Calculated properties

aqueous reaction H3PO4 + Y(OH)2(OYF2(H2O))(H2O) → YF2(OP(O)(OH)2)(H2O) + Y(OH)3(H2O), 1 mol dm⁻³ in pure water, undissociated forms, no explicit solvent; PBE0-D3(BJ)/SMD//B3LYP-D4 (remark: checked against only a few measurements); free energy of reaction ΔGr (T = 25 °C) -20.7 kJ/mol
SiF3(SiH3) + S(O)2(OH)(OOH) reaction yielding SiF3(OSiH3) + H2SO4 in water, 1 mol dm⁻³ in pure water, undissociated forms, no explicit solvent; DLPNO-CCSD(T)/CBS//B3LYP-D4 plus ωB97M-V/SMD solvation (remark: checked against only a few measurements); free energy of reaction ΔGr (T = 25 °C) -567.8 kJ/mol
aqueous reaction HOOCCOOH + Ge(OH)3(OGe(OH)3) → Ge(OH)3(OC(O)(C(O)(OH))) + Ge(OH)4, 1 mol dm⁻³ in pure water, undissociated forms, no explicit solvent; LC-ωPBE-D3(BJ)/SMD//B3LYP-D4 (remark: checked against only a few measurements); free energy of reaction ΔGr (T = 25 °C) 5.7 kJ/mol
SiF3(NHCH3) + H2O reaction yielding CH3(NH2) + SiF3(OH) in water, 1 mol dm⁻³ in pure water, undissociated forms, no explicit solvent; ωB97M-V/C-PCM//B3LYP-D4 (remark: checked against only a few measurements); free energy of reaction ΔGr (T = 25 °C) -38.9 kJ/mol
reaction of Zr(OH)3(OZrF2(OH)) with H2O in water to yield ZrF2(OH)2 and Zr(OH)4, 1 mol dm⁻³ in pure water, undissociated forms, no explicit solvent; DLPNO-CCSD(T)/CBS//B3LYP-D4 plus ωB97M-V/SMD solvation (remark: checked against only a few measurements); free energy of reaction ΔGr (T = 25 °C) 12.6 kJ/mol
formation of Ga(OH)2(NH2)(H2O) and GaFCl2(H2O) from HF and Ga(OH)2(NHGaCl2(H2O))(H2O) in aqueous solution, 1 mol dm⁻³ in pure water, undissociated forms, no explicit solvent; DLPNO-CCSD(T)/CBS//B3LYP-D4 plus ωB97M-V/SMD solvation (remark: checked against only a few measurements; the continuum hydrates HF too weakly); free energy of reaction ΔGr (T = 25 °C) -33.9 kJ/mol
HOCl + Ge(OH)3(SiH3) reaction yielding HCl + Ge(OH)3(OSiH3) in water, 1 mol dm⁻³ in pure water, undissociated forms, no explicit solvent; LC-ωPBE-D3(BJ)/SMD//B3LYP-D4 (remark: checked against only a few measurements); free energy of reaction ΔGr (T = 25 °C) -360.5 kJ/mol
aqueous reaction HF + H16Ge10 (SMILES [GeH2]1[GeH]2[GeH2][GeH]3[GeH2][GeH]1[GeH2][GeH]([GeH2]2)[GeH2]3) → H17FGe10 (SMILES [F][GeH2][GeH]1[GeH2][GeH]2[GeH2][GeH2][GeH2][GeH]([GeH2]1)[GeH2]2), 1 mol dm⁻³ in pure water, undissociated forms, no explicit solvent; LC-ωPBE-D3(BJ)/SMD//B3LYP-D4 (remark: checked against only a few measurements; the continuum hydrates HF too weakly); free energy of reaction ΔGr (T = 25 °C) 20.1 kJ/mol
H2O2 + GeF2(OH)(SiH3) reaction yielding H2O + GeF2(OH)(OSiH3) in water, 1 mol dm⁻³ in pure water, undissociated forms, no explicit solvent; ωB97M-V/C-PCM//B3LYP-D4 (remark: checked against only a few measurements); free energy of reaction ΔGr (T = 25 °C) -417.1 kJ/mol
HCl + Al(OH)2(AsH2)(H2O) reaction yielding AsH3 + AlCl(OH)2(H2O) in water, 1 mol dm⁻³ in pure water, undissociated forms, no explicit solvent; r2SCAN-D4/SMD//B3LYP-D4 (remark: checked against only a few measurements); free energy of reaction ΔGr (T = 25 °C) -123.0 kJ/mol
aqueous reaction H14N6Si4 (SMILES N[Si]1(N)N[SiH2]N[SiH2]N[SiH2]N1) + H3PO4 → Si(NH2)2(OP(O)(OH)2)(NHSiH2NHSiH2NHSiH2NH2), 1 mol dm⁻³ in pure water, undissociated forms, no explicit solvent; ωB97M-V/C-PCM//B3LYP-D4 (remark: checked against only a few measurements); free energy of reaction ΔGr (T = 25 °C) -39.9 kJ/mol
reaction of SnF3(OSi(OH)3) with H2O2 in water to yield SnF3(OOH) and Si(OH)4, 1 mol dm⁻³ in pure water, undissociated forms, no explicit solvent; DLPNO-CCSD(T)/CBS//B3LYP-D4 plus ωB97M-V/SMD solvation (remark: checked against only a few measurements); free energy of reaction ΔGr (T = 25 °C) 23.9 kJ/mol
the aqueous reaction CH3C(O)OOH + SiF3(Ge(GeH3)3) → CH3COOH + SiF3(OGe(GeH3)3), undissociated molecules at 1 mol/L in pure water, no explicit solvent; PBE0-D3(BJ)/SMD//B3LYP-D4 (remark: checked against only a few measurements); free energy of reaction ΔGr (T = 25 °C) -430.7 kJ/mol
formation of ScFCl2(H2O) and Sc(OH)3(H2O) from HF and Sc(OH)2(OScCl2(H2O))(H2O) in aqueous solution, 1 mol dm⁻³ in pure water, undissociated forms, no explicit solvent; LC-ωPBE-D3(BJ)/SMD//B3LYP-D4 (remark: checked against only a few measurements; the continuum hydrates HF too weakly); free energy of reaction ΔGr (T = 25 °C) -18.1 kJ/mol
conversion of H3PO4 and AlCl2(PH2)(H2O) to P(O)(OH)2(OAlCl2(H2O)) and PH3 in aqueous medium, 1 mol dm⁻³ in pure water, undissociated forms, no explicit solvent; ωB97M-V/SMD//B3LYP-D4 (remark: checked against only a few measurements); free energy of reaction ΔGr (T = 25 °C) -120.1 kJ/mol; ΔE_elec of reaction -126.6 kJ/mol
conversion of H3PO4 and Si(OH)2(CH2OH)(OSiH3) to Si(OH)2(CH2OH)(OP(O)(OH)2) and SiH3(OH) in aqueous medium, 1 mol dm⁻³ in pure water, undissociated forms, no explicit solvent; ωB97M-V/SMD//B3LYP-D4 (remark: checked against only a few measurements); free energy of reaction ΔGr (T = 25 °C) -0.2 kJ/mol; ΔE_elec of reaction -8.4 kJ/mol
Si(OH)2(NH2)(OSiH3) + H2O2 reaction yielding Si(OH)2(NH2)(OOH) + SiH3(OH) in water, 1 mol dm⁻³ in pure water, undissociated forms, no explicit solvent; DLPNO-CCSD(T)/CBS//B3LYP-D4 plus ωB97M-V/SMD solvation (remark: checked against only a few measurements); free energy of reaction ΔGr (T = 25 °C) 27.1 kJ/mol